Calculated properties

rev-vdW-DF2 gives yttrium ad-atom on a single freestanding sheet of 2H-phase MoSe2 (remark: the same atoms are lower as another defect; such values missed their lab check) a transition level above valence band (+1/0) of 0.83 eV, a transition level below conduction band (+1/0) of 0.66 eV, a transition level relative to the vacuum level (+1/0) of -4.70 eV, a transition level above valence band (0/-1) of 1.70 eV, a transition level below conduction band (0/-1) of -0.21 eV and a transition level relative to the vacuum level (0/-1) of -3.83 eV.